formula, space group, system, theory, strain normal to the (0001) plane [%]
Zn2ScAl3O8, "R-3m, No. 166", biaxially strained by +1.6% in the (0001) plane, GGA-PBEsol, -0.938